Calculated properties

crystal, space group, system, functional, result
Co₂TaAl, "Fm-3m, cubic", "Al and Ta on each other's sites, charge: 0", r2SCAN, energy to exchange two nearby atoms 1.81 eV
CdCl2-type NiI2, R-3m, "(10-11) surface, ending in I over Ni, from the bulk band edges", r²SCAN+U+rVV10, electron affinity 4.84 eV